Computed values

La on Al's site in a stack of amorphous Al2O3 between Mo(110) electrodes (8.5 Å from the electrode's outer plane at interface 1, in the amorphous Al2O3, at a site bonded to 4 O, 8.9×10¹³ per cm²) was studied in LAK (remark: one site in one model; includes a wider rearrangement of the stack; not checked against measurements), where its formation energy at the electrode's Fermi level (against double hcp La and fcc Al) equals -1.57 eV.
an N dangling bond (backed by three Ga) with added H near the interface of Al2O3 on GaN(0001) (1.2 Å into the GaN from interface 2, the N face, (000-1), of GaN against Al2O3) was studied in HSE06 hybrid DFT (remark: one site in one model; shallow levels aren't counted; a lower structure may be missing), where its charge state with the lowest formation energy at every Fermi level in the GaN gap equals 0.00 e.
Within RPBE//rev-vdW-DF2, the reaction MoO2I2(g) + 1/2 chd(g) → Mo(s) + 1/3 C6H6(g) + CO2(g) + 2 HI(g) (chd: 1,3-cyclohexadiene) (remark: this method missed its lab check, putting depositions too far uphill) is found to have a reaction energy (electronic) of 1.55 eV, a ΔG_rxn (200 °C, each gas at 1 bar) of 0.25 eV, a ΔG_rxn (300 °C, each gas at 1 bar) of 0.02 eV and a ΔG_rxn (400 °C, each gas at 1 bar) of -0.20 eV.
the reaction Ti(CH3CH(CH3)O)2(NH2)* → Ti(CH3CH(CH3)O)2* + NH2* on N/Ti-terminated TiN(100) was studied in harmonic transition-state theory on RPBE//rev-vdW-DF2, where its log10 of the forward rate coefficient in s⁻¹ at 200 °C equals -0.6, its log10 of the forward rate coefficient in s⁻¹ at 300 °C equals 1.7, its log10 of the forward rate coefficient in s⁻¹ at 400 °C equals 3.4 and its log10 k_b (s⁻¹ per site, unit coverages) at 300 °C equals 9.1.
the CH3F/β-Si3N4(0001) adsorption system with site densities of 6.0 per nm² for NH2 and 6.0 per nm² for NH (coverage 0.67 per nm², intact) was studied in r2SCAN+rVV10, where its slab deformation energy equals 0.01 eV, its deformation energy of the adsorbate equals 0.00 eV, its E_int between the deformed adsorbate and surface equals -0.30 eV, its nonlocal correlation contribution to the adsorption energy (dispersion) equals -0.13 eV, its adsorption-induced change in zero-point energy equals 0.03 eV and its highest harmonic ν̃ of the adsorbate equals 3142 1/cm.
Within HSE06 hybrid DFT, a hydrogen interstitial defect neighboring tin at a substitutional site in diamond-cubic germanium in Fd-3m (net spin 0 μB at charge +1 and 1 μB at charge 0, in a metastable form at charge +1) (remark: one charge is never the lowest (negative U); the pair isn't bound at some charges; one charge would lose its carrier to a band; such values missed their lab check) is found to have a structural relaxation energy of the q = +1 state from the atomic positions of the q = 0 state of 0.06 eV, an electron–phonon coupling strength (Huang–Rhys factor) in charge state +1, from the geometry of charge state 0 of 5.3, an effective phonon energy ħΩ in charge state +1, along the +1/0 configuration coordinate of 11 meV, a structural relaxation energy of the q = 0 state from the atomic positions of the q = +1 state of 0.08 eV, an electron–phonon coupling strength (Huang–Rhys factor) in charge state 0, from the geometry of charge state +1 of 6.3 and an effective phonon energy ħΩ in charge state 0, along the +1/0 configuration coordinate of 13 meV.
Within ωB97M-V/SMD//B3LYP-D4, the aqueous cleavage of the Si-C bond of SiF-CH2 at a corner of the cage Si4(CH2)6, whose other corners bear H (a cluster model of SiC) by water (3 further explicit waters, in pure water, associative path) (remark: this method missed its lab check; the change with temperature is unreliable) is found to have a Gibbs free energy barrier at 80 °C (largest rise from the reactants or any preceding minimum) of 198.1 kJ/mol, a common logarithm of the transition-state theory (TST) rate per bond per second in pure water at 80 °C of -16.4, a Gibbs free energy barrier at 160 °C (largest rise from the reactants or any preceding minimum) of 209.8 kJ/mol and a common logarithm of the transition-state theory (TST) rate per bond per second in pure water at 160 °C of -12.4.
interstitial O in a stack of amorphous Al2O3 between Ru(0001) electrodes (1.4 Å from the electrode's outer plane at interface 2, 10.5×10¹³ per cm²) was studied in r2SCAN meta-GGA (remark: one site in one model; not checked against measurements), where its E_f at the electrode's E_F (O2 molecule reference) equals -3.15 eV.
Within r2SCAN+rVV10, polar orthorhombic (Pca21) Hf0.5Zr0.5O2 with Al on 6.25% of the cation sites and compensating vacancies on 1.56% of the O sites ((001) film at +2% biaxial strain, one quasi-random Hf15Zr15Al2O63 cell) is found to have a mean Born dynamical charge of Al of 3.34 e, a mean Born dynamical charge of Hf of 5.20 e, a mean Born dynamical charge of Zr of 5.27 e and a mean Born dynamical charge of O of -2.60 e.
Within DD-RSH-CAM, Cu on Sn's site in rutile SnO2 in P42/mnm (remark: this method missed its lab check on levels) is found to have an emission linewidth at room temperature for electron capture by the 0 charge state of 0.67 eV.
The etch step (*Si)2(*SiH)SiH + H2O2(g) → (*Si)2SiH(OH) + *SiH(OH) (H2O2 breaking the Si-Si dimer bond) on Si(100)-(2×1):H with one H on each dimer atom (1.18 nm² cell) was studied in rev-vdW-DF2//r2SCAN+rVV10 (remark: r2SCAN+rVV10 missed its lab check on barriers; a higher saddle may lie on the way; a lower path may exist; other bonds change too; the etchant has already bound at the start; the saddle may be that of another motion), where its energy barrier referenced to an intermediate equals 1.73 eV and its TS energy relative to separated reactants equals 0.49 eV.
Within rev-vdW-DF2, decomposition of adsorbed Al(CH2CHCH2)I to adsorbed AlI and adsorbed CH2CHCH2 on Al/Rh-terminated RhAl(110) (remark: this method puts whole depositions too far uphill) is found to have a ΔE of reaction with adsorbates at infinite separation of -0.27 eV.
Within PBEsol + Landauer transport, F guest atoms at the symmetric (10-11)[1-210] tilt boundary of hcp Ru (substituting for Ru, 2.53 solute atoms per nm²) (remark: the same calculation in r2SCAN missed its lab check on pure metals' clean boundaries) is found to have a solute-induced increase in specific grain boundary resistance of 0.364 fΩ m², an areal resistance of 0.647 fΩ m², a ⟨R⟩, average electron reflection probability of 51.1 % and a G/A (Landauer) of 0.7903 ×10¹⁵ S/m².
a C dangling bond back-bonded to three Si atoms near the interface of SiO2 on the polar faces of 4H-SiC (model 4) (1.0 Å into the 4H-SiC from interface 2, the C face, (000-1), of 4H-SiC against SiO2) was studied in TASK (remark: one site in one model; the same calculation in HSE06 failed its lab check), where its effective Hubbard correlation energy U of the defect at charge 0 equals 1.67 eV.
Within HSE06 (relaxed in HSE06), a-InGaZnO4 with interstitial H (remark: a learned potential made the glass; not checked against measurements; the RPA puts such levels lower in energy) is found to have a standard deviation among samples of the +1/-1 charge-state transition level, taking the energetically most favourable site for each charge and only hydridic H at charge -1 of 0.08 eV.
Within PBEsol ΔSCF on r2SCAN+rVV10 geometries, a C atom (in a molecule with no bond to the surface; bonded to 2 O and C) of intact adsorbed CF3COOH on SiO2 (amorphous, Si-CH3 coverage 4.1 nm⁻²) (coverage 0.69 per nm²) (remark: not checked against measurements; one small patch, and a learned potential made the glass; less sure, as electrons probably drifted into a level that the hole pulls down) is found to have a ΔE_B(C 1s) relative to C coordinated by 2 O and one C in CF3COOH gas of -1.70 eV.
Tungsten at a substitutional site in aluminum (Al) in Fm-3m was studied in r2SCAN meta-GGA, where its Ω_rel (supercell size: 216 sites) equals -2.9 Å³ and its d_min(defect–Al) equals 2.77 Å.
Within TASK, Si DB with Si_2O backbonding near the HfSiO4/Si(001) interface (0.7 Å into the Si from interface 1, the upper (001) face of Si against HfSiO4) (remark: one site in one model; shallow levels aren't counted) is found to have a stable charge state at the Si VBM of 1 e and a stable defect charge at the n-type limit of the Si gap (E_F = E_CBM) of -1 e.
Within PBE0-D3(BJ), the gas-phase reaction ZnMe(OEt) → ZnHMe + MeCHO (remark: not checked against measurements) is found to have a reaction enthalpy at 298 K of 107.6 kJ/mol and a reaction entropy change at 298 K, 1 bar of 134 J/(mol K).
free-standing monolayer h-BN with a divacancy (in a periodic sheet of 70 atoms) was studied in r2SCAN+rVV10, where its highest occupied level relative to vacuum equals -6.04 eV and its bottom empty electronic level, measured from the vacuum level equals -4.43 eV.
the reactant complex of the gas-phase oxygen transfer Ru(dmbd)(CO)2 + N2O → RuO(dmbd)(CO)2 + N2 (singlet; dmbd: 2,3-dimethylbutadiene) was studied in ωB97X-D3(BJ), where its ΔS(298 K, 1 bar) relative to separated reactants equals -154.9 J/(mol K), its r(Ru–N) for the extra bond linking the two reactants equals 2.13 Å, its MBO of the extra Ru–N bond between the two reactants equals 0.19 and its total Hirshfeld charge of the reactant 1 fragment equals -0.05 e.
Within scalar-relativistic MP2, a free pair of neutral carbon and tungsten atoms (lowest electronic state found, relative to the separate atoms) (remark: not checked against measurements; lacks spin-orbit coupling, which matters here) is found to have an interaction potential at an internuclear distance of 0.8 Å of 122.3 eV, an interaction potential at an internuclear distance of 0.9 Å of 69.19 eV, an interaction potential at an internuclear distance of 1 Å of 38.39 eV, an interaction potential at an internuclear distance of 1.1 Å of 19.89 eV, an interaction potential at an internuclear distance of 1.2 Å of 8.767 eV and an interaction potential at an internuclear distance of 1.3 Å of 1.841 eV.
As-doped 4H-SiC (P6₃mc, 1.56% of C sites substituted, 7.6×10²⁰ cm⁻³) (periodic array of neutral dopants, site beside 4 Si (hexagonal), at the undoped r2SCAN lattice, site symmetry 3m, no spin-orbit coupling) was studied in HSE06 on r2SCAN geometries (remark: not checked against measurements), where its calculated host E_g without dopants equals 3.136 eV.
Within scalar-relativistic LDA, a free pair of neutral selenium and lead atoms (lowest electronic state found, relative to the separate atoms) (remark: not checked against measurements; lacks spin-orbit coupling, which matters here) is found to have an interaction potential at an internuclear distance of 1.8 Å of 1.845 eV, an interaction potential at an internuclear distance of 2 Å of -3.168 eV and an interaction potential at an internuclear distance of 2.2 Å of -5.099 eV.
an isolated pair of neutral Ne and Al atoms (lowest electronic state found, relative to the separate atoms) was studied in scalar-relativistic PBE0 (remark: not checked against measurements), where its interaction potential at an internuclear distance of 2.6 Å equals 0.113 eV, its interaction potential at an internuclear distance of 2.8 Å equals 0.053 eV and its interaction potential at an internuclear distance of 3 Å equals 0.021 eV.
Within ωB97M-V//ωB97X-D3(BJ), the gas-phase dissociation B(NH3)⁺ → B + NH3⁺ (remark: not checked against measurements) is found to have a dissociation energy at 0 K of 4.89 eV.
An In atom (bonded to 6 O; 3.84 Å from the defect) at an O vacancy (charge 0; the missing O was bonded to 3 In and 1 Ga; nearest metals In at 1.7 Å, Ga at 1.7 Å, In at 2.6 Å, In at 2.8 Å and In at 3.5 Å) in amorphous In-Ga-Zn oxide (In:Ga:Zn = 3:1:1) was studied in r2SCAN meta-GGA (remark: such values missed their lab check, which had only other elements; a learned potential made the glass), where its C_Q (e²qQ/h) of ¹¹⁵In equals -182 MHz and its asymmetry parameter of the nuclear quadrupole interaction equals 0.84.
gaseous VO (name: vanadium monoxide) was studied in r2SCAN-D4//ωB97X-D3(BJ) (remark: not checked against measurements), where its vertical ionization energy equals 7.61 eV, its vertical electron affinity equals 0.82 eV, its adiabatic electron affinity EA_ad equals 0.85 eV and its VDE (anion) equals 0.85 eV.
A top Ga atom (originally bonded to 3 F and 2 O) carrying 3 acac (the surface has 3 F fewer) on β-Ga2O3(010) slab with a fluorinated surface holding 11.6 F per nm² (1.37 nm² cell) was studied in r2SCAN+rVV10 (remark: a state may be metastable; crowded by its periodic images; the surface is metastable, as it has a lower form), where its Bader atomic charge of Ga equals 2.11 e, its total net charge on the ligands (Bader) equals -1.64 e, its outward atomic displacement of Ga equals 0.17 Å, its minimum Ga-surface bond length equals 1.85 Å and its number of surface bonds retained by the Ga atom equals 3.
An F atom (in F5W; bonded to W, and to Hf of the surface; F-W 1.93 Å, F-surface Hf 2.39 Å) of reacted WF6 (split into F5OW (with O from the slab, on Hf) and F (on Hf)) on clean monoclinic HfO2(001) surface (coverage 0.95 per nm²) was studied in r2SCAN on r2SCAN+rVV10 geometries (remark: the surface is metastable, as it has a lower form; other products may be lower), where its ground-state partial charge on F from Bader analysis equals -0.69 e, its final-state Bader charge of F, including the core-hole charge equals 0.00 e and its ΔN_Bader of the adsorbate (core-hole state minus ground state, overestimates charge transfer) equals 0.23.
Within r2SCAN meta-GGA, vacant O site near the boundary between SiO2 and GaN(1-100) (2.2 Å into the amorphous SiO2 from interface 2, at a site bonded to 2 Si) (remark: one site in one model; the same calculation in HSE06 missed its lab check) is found to have a (+2/0) charge transition level above the VBM of GaN of 0.41 eV.
the aqueous reaction H3PO4 + GeH2(GeH3)2 → P(O)(OH)2(OGeH(GeH3)2) + H2 (undissociated molecules at 1 mol/L in pure water, no explicit solvent) was studied in LC-ωPBE-D3(BJ)/SMD//B3LYP-D4 (remark: checked against only a few measurements), where its Gibbs free energy of reaction at 25 °C equals -7.2 kJ/mol.